Simulation summary

gas-phase reaction ZnH(NEt2) → ZnH + NEt2; a collision-limit estimate on CCSD(T)//PBE0-D3(BJ) (remark: not checked against measurements); log10 of an upper bound on the high-pressure rate constant in s⁻¹ (200 °C): -17.6; log10 of an upper bound on the high-pressure rate constant in s⁻¹ (300 °C): -11.4; log10 of an upper bound on the high-pressure rate constant in s⁻¹ (400 °C): -7.0
gas-phase reaction Se(NMe2) → Se + NMe2; a collision-limit estimate on PBE0-D3(BJ) (remark: not checked against measurements); log10 of an upper bound on the high-pressure rate constant in s⁻¹ (200 °C): -10.4; log10 of an upper bound on the high-pressure rate constant in s⁻¹ (300 °C): -5.7; log10 of an upper bound on the high-pressure rate constant in s⁻¹ (400 °C): -2.4
the gas-phase reaction HfCl3(NC4H8) → HfCl3 + NC4H8, NC4H8: pyrrolidino; a collision-limit estimate on r²SCAN-D4//PBE0-D3(BJ) (remark: not checked against measurements); log10 of an upper bound on the high-pressure rate constant in s⁻¹ (200 °C): -22.5; log10 of an upper bound on the high-pressure rate constant in s⁻¹ (300 °C): -15.3; log10 of an upper bound on the high-pressure rate constant in s⁻¹ (400 °C): -10.2
the gas-phase reaction GeMe2(NMe2)2 → GeMe2(NMe2) + NMe2; a collision-limit estimate on ωB97M-V//PBE0-D3(BJ) (remark: not checked against measurements); log10 of an upper bound on the high-pressure rate constant in s⁻¹ (200 °C): -13.4; log10 of an upper bound on the high-pressure rate constant in s⁻¹ (300 °C): -7.6; log10 of an upper bound on the high-pressure rate constant in s⁻¹ (400 °C): -3.5
gas-phase reaction Si(NMe2)(OiPr)3 → Si(OiPr)3 + NMe2; a collision-limit estimate on r²SCAN-D4//PBE0-D3(BJ) (remark: not checked against measurements); log10 of an upper bound on the high-pressure rate constant in s⁻¹ (200 °C): -22.8; log10 of an upper bound on the high-pressure rate constant in s⁻¹ (300 °C): -15.2; log10 of an upper bound on the high-pressure rate constant in s⁻¹ (400 °C): -9.9
gas-phase reaction ZnH(SiMe3) → ZnH + SiMe3; a collision-limit estimate on ωB97M(2)//PBE0-D3(BJ) (remark: not checked against measurements); log10 of an upper bound on the high-pressure rate constant in s⁻¹ (200 °C): -13.6; log10 of an upper bound on the high-pressure rate constant in s⁻¹ (300 °C): -8.2; log10 of an upper bound on the high-pressure rate constant in s⁻¹ (400 °C): -4.3
gas-phase reaction GeF4(NMe3) → GeF4 + NMe3; a collision-limit estimate on PBE0-D3(BJ) (remark: not checked against measurements); log10 of an upper bound on the high-pressure rate constant in s⁻¹ (200 °C): 9.2; log10 of an upper bound on the high-pressure rate constant in s⁻¹ (300 °C): 10.8; log10 of an upper bound on the high-pressure rate constant in s⁻¹ (400 °C): 11.9
gas-phase reaction Cu(triaz) → Cu + triaz, triaz: 1,3-diisopropyltriazenido; a collision-limit estimate on PBE0-D3(BJ) (remark: not checked against measurements); log10 of an upper bound on the high-pressure rate constant in s⁻¹ (200 °C): -9.6; log10 of an upper bound on the high-pressure rate constant in s⁻¹ (300 °C): -4.9; log10 of an upper bound on the high-pressure rate constant in s⁻¹ (400 °C): -1.6
the gas-phase reaction Zr(NMe2)(OiPr)3 → Zr(NMe2)(OiPr)2 + OiPr; a collision-limit estimate on ωB97M(2)//PBE0-D3(BJ) (remark: not checked against measurements); log10 of an upper bound on the high-pressure rate constant in s⁻¹ (200 °C): -33.0; log10 of an upper bound on the high-pressure rate constant in s⁻¹ (300 °C): -23.6; log10 of an upper bound on the high-pressure rate constant in s⁻¹ (400 °C): -17.1
gas-phase reaction GeCl3(OPh) → GeCl3 + OPh; a collision-limit estimate on r²SCAN-D4//PBE0-D3(BJ) (remark: not checked against measurements); log10 of an upper bound on the high-pressure rate constant in s⁻¹ (200 °C): -8.2; log10 of an upper bound on the high-pressure rate constant in s⁻¹ (300 °C): -3.3; log10 of an upper bound on the high-pressure rate constant in s⁻¹ (400 °C): 0.2
gas-phase reaction Hf(NMe2)3(hmds) → Hf(NMe2)3 + hmds, hmds: bis(trimethylsilyl)amido; a collision-limit estimate on r²SCAN-D4//PBE0-D3(BJ) (remark: not checked against measurements); log10 of an upper bound on the high-pressure rate constant in s⁻¹ (200 °C): -28.3; log10 of an upper bound on the high-pressure rate constant in s⁻¹ (300 °C): -19.6; log10 of an upper bound on the high-pressure rate constant in s⁻¹ (400 °C): -13.5
gas-phase reaction [BH2F]2 → 2 BH2F; a collision-limit estimate on CCSD(T)//PBE0-D3(BJ) (remark: not checked against measurements; at the collision or kT/h limit); log10 of an upper bound on the high-pressure rate constant in s⁻¹ (300 °C): 13.1; log10 of an upper bound on the high-pressure rate constant in s⁻¹ (400 °C): 13.1
gas-phase reaction Sc(dmp)3 → Sc(dmp)2 + dmp, dmp: 3-dimethylaminopropyl; a collision-limit estimate on ωB97M(2)//PBE0-D3(BJ) (remark: not checked against measurements; the functionals disagree widely); log10 of an upper bound on the high-pressure rate constant in s⁻¹ (200 °C): -14.0; log10 of an upper bound on the high-pressure rate constant in s⁻¹ (300 °C): -7.7; log10 of an upper bound on the high-pressure rate constant in s⁻¹ (400 °C): -3.2
gas-phase reaction TaCl4(iPr-amd) → TaCl4 + iPr-amd, iPr-amd: N,N'-diisopropylacetamidinato; a collision-limit estimate on ωB97M(2)//PBE0-D3(BJ) (remark: not checked against measurements); log10 of an upper bound on the high-pressure rate constant in s⁻¹ (200 °C): -23.7; log10 of an upper bound on the high-pressure rate constant in s⁻¹ (300 °C): -15.9; log10 of an upper bound on the high-pressure rate constant in s⁻¹ (400 °C): -10.4
the gas-phase reaction SiPhF3 → SiF3 + Ph; a collision-limit estimate on ωB97M(2)//PBE0-D3(BJ) (remark: not checked against measurements); log10 of an upper bound on the high-pressure rate constant in s⁻¹ (200 °C): -32.1; log10 of an upper bound on the high-pressure rate constant in s⁻¹ (300 °C): -23.2; log10 of an upper bound on the high-pressure rate constant in s⁻¹ (400 °C): -16.9
gas-phase reaction SnCl2(NMe3) → SnCl2 + NMe3; a collision-limit estimate on PBE0-D3(BJ) (remark: not checked against measurements); log10 of an upper bound on the high-pressure rate constant in s⁻¹ (200 °C): 6.3; log10 of an upper bound on the high-pressure rate constant in s⁻¹ (300 °C): 8.4; log10 of an upper bound on the high-pressure rate constant in s⁻¹ (400 °C): 9.8
gas-phase reaction AuMe(C2H4) → AuMe + C2H4; a collision-limit estimate on PBE0-D3(BJ) (remark: not checked against measurements); log10 of an upper bound on the high-pressure rate constant in s⁻¹ (200 °C): 3.9; log10 of an upper bound on the high-pressure rate constant in s⁻¹ (300 °C): 6.1; log10 of an upper bound on the high-pressure rate constant in s⁻¹ (400 °C): 7.7
gas-phase reaction BH3(AsH3) → BH3 + AsH3; a collision-limit estimate on ωB97M-V//PBE0-D3(BJ) (remark: not checked against measurements); log10 of an upper bound on the high-pressure rate constant in s⁻¹ (200 °C): 10.2; log10 of an upper bound on the high-pressure rate constant in s⁻¹ (300 °C): 11.3; log10 of an upper bound on the high-pressure rate constant in s⁻¹ (400 °C): 12.1
gas-phase reaction CoCp(chd) → Co(chd) + Cp, chd: 1,3-cyclohexadiene; a collision-limit estimate on ωB97M(2)//PBE0-D3(BJ) (remark: not checked against measurements; far from the other functionals; a ground state's spin is unsure); log10 of an upper bound on the high-pressure rate constant in s⁻¹ (200 °C): -48.1; log10 of an upper bound on the high-pressure rate constant in s⁻¹ (300 °C): -36.0; log10 of an upper bound on the high-pressure rate constant in s⁻¹ (400 °C): -27.5
gas-phase reaction Hf(SiCl3)Cl3 → HfCl3 + SiCl3; a collision-limit estimate on ωB97M(2)//PBE0-D3(BJ) (remark: not checked against measurements); log10 of an upper bound on the high-pressure rate constant in s⁻¹ (200 °C): -10.2; log10 of an upper bound on the high-pressure rate constant in s⁻¹ (300 °C): -5.0; log10 of an upper bound on the high-pressure rate constant in s⁻¹ (400 °C): -1.4
gas-phase reaction TiCl3(NHEt) → TiCl3 + NHEt; a collision-limit estimate on ωB97M(2)//PBE0-D3(BJ) (remark: not checked against measurements); log10 of an upper bound on the high-pressure rate constant in s⁻¹ (200 °C): -17.4; log10 of an upper bound on the high-pressure rate constant in s⁻¹ (300 °C): -11.1; log10 of an upper bound on the high-pressure rate constant in s⁻¹ (400 °C): -6.6
gas-phase reaction Ag(hfac)(N2) → Ag(hfac) + N2, hfac: hexafluoroacetylacetonato; a collision-limit estimate on ωB97M-V//PBE0-D3(BJ) (remark: not checked against measurements; at the collision or kT/h limit); log10 of an upper bound on the high-pressure rate constant in s⁻¹ (200 °C): 13.0; log10 of an upper bound on the high-pressure rate constant in s⁻¹ (300 °C): 13.1; log10 of an upper bound on the high-pressure rate constant in s⁻¹ (400 °C): 13.1
gas-phase reaction SnH2Cl2 → SnHCl2 + H; a collision-limit estimate on r²SCAN-D4//PBE0-D3(BJ) (remark: not checked against measurements); log10 of an upper bound on the high-pressure rate constant in s⁻¹ (200 °C): -14.4; log10 of an upper bound on the high-pressure rate constant in s⁻¹ (300 °C): -9.0; log10 of an upper bound on the high-pressure rate constant in s⁻¹ (400 °C): -5.1
gas-phase reaction RuF5 → RuF4 + F; a collision-limit estimate on CCSD(T)//PBE0-D3(BJ) (remark: not checked against measurements); log10 of an upper bound on the high-pressure rate constant in s⁻¹ (200 °C): -8.3; log10 of an upper bound on the high-pressure rate constant in s⁻¹ (300 °C): -3.9; log10 of an upper bound on the high-pressure rate constant in s⁻¹ (400 °C): -0.8